Computed values

PBEsol run on tetragonal Ga2InN3 in I4/mmm (remark: without LO-TO splitting) finished: highest optical phonon frequency at Γ = 634 cm-1
PBE run on trigonal InAlPSb in P3m1, in the GaAlPSb lattice (remark: without LO-TO splitting) finished: highest optical phonon frequency at Γ = 382 cm-1
SevenNet-l3i5 (machine-learned potential) run on tetragonal Mg2GeZnO4 in P4mm (remark: without LO-TO splitting) finished: highest optical phonon frequency at Γ = 546 cm-1
MACE-MPA-0 (machine-learned potential) run on marcasite-type FeSe2 in Pnnm, +1.5% uniaxial strain along [001] (remark: without LO-TO splitting) finished: highest optical phonon frequency at Γ = 237 cm-1
MACE-MPA-0 (machine-learned potential) run on cubic InGe2TaO6 in Fm-3m (remark: without LO-TO splitting) finished: highest optical phonon frequency at Γ = 873 cm-1
PET-OMat-S+D3(BJ) (machine-learned potential) run on tetragonal PbTiO3 in P4mm, +1.6% uniaxial strain along [110], other dimensions held (remark: without LO-TO splitting) finished: highest optical phonon frequency at Γ = 678 cm-1 [experiment: unstrained PbTiO3 (tetragonal, P4mm): highest zone-centre phonon = 794 cm⁻¹ (single crystal, A1(LO3) mode, Raman)]
PET-MAD-S 1.6 (machine-learned potential) run on hexagonal Rb4PF in P-6m2 (remark: without LO-TO splitting) finished: highest optical phonon frequency at Γ = 191 cm-1
r2SCAN run on tetragonal Ca3In2 in P4/mbm (remark: without LO-TO splitting) finished: highest optical phonon frequency at Γ = 186 cm-1